DFT results

CsNbN2 [Fd-3m] by HSE06 → theoretical energy band gap 2.60 eV